DFT results

Compound & Symmetry & Case & Theory & Result \\
\hline
HfTe4 & P4/mcc, tetragonal & - & DFT-PBEsol & density of states within about 0.2 eV of the Fermi level 0.276 states/eV per atom; shear modulus (Hill average) 24.42 GPa; Young's modulus (Hill average) 57.53 GPa; elastic constant C11 79.53 GPa; elastic constant C12 16.14 GPa; elastic constant C13 6.77 GPa \\
ordered In0.5Ga0.5S & Pmn2_1, orthorhombic & -0.8% uniaxial strain parallel to [010] & DFT-HSE06 & computed smallest direct gap 2.886 eV \\